Computed values

Task: estimate the DFT (r2SCAN) result for a vacancy of La next to a vacancy of O in hexagonal La2O3 (space group P-3m1) (remark: the host may rearrange around v_La–v_O(0)).
Answer: metastable transition level above valence band (0/-1) 0.15 eV